We ran DFT-PBEsol on Cs₂Ni₃P₂I₂ (Fmm2, #42) (at 2 gigapascals) and found that its reciprocal of the direction-averaged inverse hole effective mass is 3.334 m₀. We ran DFT-PBEsol on AlNO4 (P3221) (remark: doubtful) and found that its reciprocal of the direction-averaged inverse hole effective mass is 5.714 m₀. We ran DFT (LDA) on GaIn₃O₆ (gallium indium oxide) (Cm, #8) (under biaxial strain of +2.4% in the (001) plane, other dimensions fixed) (remark: doubtful) and found that its reciprocal of the direction-averaged inverse hole effective mass is 1.849 m₀. We ran DFT (r2SCAN) on Pb₃HfTi₂S₉ (lead hafnium titanium sulfide) (Cmmm, #65) (remark: doubtful: the gap is so narrow that the bands may be inverted) and found that its reciprocal of the direction-averaged inverse hole effective mass is 0.713 m₀. We ran DFT-PBE on CsSrBr₃ (cesium strontium bromide) (Pnma, #62) (+3% (001) biaxial strain) (remark: doubtful) and found that its reciprocal of the direction-averaged inverse hole effective mass is 2.916 m₀. We ran GLLB-SC on GeSiO4 (Cmmm) (at 6 GPa) and found that its reciprocal of the direction-averaged inverse hole effective mass is 1.287 m₀. When InB3N3P (Pmm2) is calculated with SCAN (remark: doubtful), the reciprocal of the direction-averaged inverse hole effective mass is 0.545 m₀. When AlGa₃O₆ (aluminum gallium oxide) (R3, #146) (under biaxial strain of +1.6% in the (10-10) plane, other dimensions fixed) is calculated with PBE+D3 (remark: doubtful), the reciprocal of the direction-averaged inverse hole effective mass is 1.443 m₀. We ran DFT-PBEsol on ZrTiN₂O (Cm, #8) and found that its reciprocal of the direction-averaged inverse hole effective mass is 0.842 m₀. We ran DFT-PBEsol on SnSi₅C₆ (Cm, #8) (+2.4% (001) biaxial strain) and found that its reciprocal of the direction-averaged inverse hole effective mass is 0.562 m₀, its energy difference ΔE with respect to the unstrained lattice is 15.62 meV atom⁻¹ and its average in-plane normal stress (+ tensile, − compressive) is 9.017 GPa. We ran MS2 on ScPb₂NbO₆ (scandium lead niobium oxide) (Amm2, #38) and found that its reciprocal of the direction-averaged inverse hole effective mass is 0.577 m₀. We ran DFT (r2SCAN) on Sc₅InN₆ (scandium indium nitride) (P-3m1, #164) and found that its reciprocal of the direction-averaged inverse hole effective mass is 0.399 m₀, its modulus of rigidity (Hill average) is 147.8 GPa, its aggregate Young's modulus Y (VRH) is 358.8 GPa, its elastic modulus C11 is 428.0 GPa and its elastic modulus C12 is 107.8 GPa.